Simulation summary

Ni$_{2}$GeS$_{4}$ (Fd$\bar{3}$m, cubic), -3% (001) biaxial strain by PBEsol+DMFT -> largest paramagnetic-state d-shell local moment at long times 0.511 μ_B, maximum short-time (τ = 0) d-shell moment 1.163 μ_B, quasiparticle mass enhancement factor m*/m$_{b}$ 1.957
BaAgF6 (R-3m) by PBEsol -> cell volume per atom 14.5 Å³/atom
C$_{10}$H$_{4}$Cl$_{2}$N$_{2}$S (P$\bar{1}$, triclinic) by LDA (remark: doubtful) -> conduction-band effective mass 3.25 mₑ
In$_{2}$AlNSb$_{2}$ (F222, orthorhombic) by PBEsol -> mean density of states in a window of roughly ±0.2 eV centred on E$_{F}$ 0.450 states/eV per atom
SnPt2S3Se3 (P3m1) by PET-MAD-S 1.6+D3(BJ) (machine-learned potential) -> bulk modulus B$_{0}$ 50 GPa
BAl$_{3}$P$_{2}$As$_{2}$ (Cmm2, orthorhombic) by PET-MAD-S 1.6 (machine-learned potential) -> bulk modulus B$_{0}$ 86 GPa
HfTi$_{5}$C$_{4}$ (P3m1, trigonal), under an applied pressure of 4 GPa by PBEsol -> mean density of states in a window of roughly ±0.2 eV centred on E$_{F}$ 0.308 states/eV per atom
Rh$_{7}$Ni$_{2}$ (P$\bar{3}$1m, trigonal) by HSE06 -> formation energy per atom -0.06 eV per atom
Mn$_{3}$Ge (Pm$\bar{3}$m, cubic) by PBEsol -> mean density of states in a window of roughly ±0.2 eV centred on E$_{F}$ 1.121 states/eV per atom, average Fermi velocity 1.905 10⁵ m/s, spin polarisation of the electronic states near the Fermi level 61.97 %, arithmetic mean of the Voigt and Reuss shear moduli 68.25 GPa, Hill Young's modulus E$_{H}$ 185.3 GPa, elastic tensor component C$_{11}$ 245.4 GPa
tetragonal lead monoxide, [100] axis strained uniaxially by -2% by HSE06 -> conduction-band effective mass 0.32 mₑ
C18H4Cl4As4S4 (P-1), +1.5% uniaxial strain along [001] by HSE12s+SOC -> calculated smallest direct gap 1.513 eV
Ca$_{2}$ZrPt$_{7}$P$_{3}$ (I$\bar{4}$m2, tetragonal) by SevenNet-l3i5 (machine-learned potential) -> cell volume per atom 17.6 Å³/atom
Ag2ZnSiS4 (Pc), -1.5% uniaxial strain along [010] by HSE06 -> longest Si–neighbour distance in the first coordination sphere 2.133 Å, mean strain normal to the load axis 0.504 %
Re$_{5}$Ga (Cmmm, orthorhombic) by SevenNet-l3i5 (machine-learned potential) -> bulk modulus B$_{0}$ 302 GPa
C14 Laves phase TaCo$_{2}$, [11$\bar{2}$0] axis strained uniaxially by +4.5% by SevenNet-l3i5 (machine-learned potential) -> energy relative to the unstrained structure 15.66 meV per atom, longitudinal stress in uniaxial tension (+) or compression (−) 8.727 GPa
Nb$_{3}$MoRu$_{2}$ (P4/mmm, tetragonal), [001] axis strained uniaxially by -0.75% by PBEsol -> cell volume per atom 15.7 Å³/atom